When rhombohedral LaYAl2O6 (R32) (+2.4% uniaxial strain along [0001]) is calculated with revPBE, the computed band gap is 4.59 eV.

We ran PBE on cubic Lu2CaS4 (Fd-3m) and found that its computed band gap is 2.68 eV.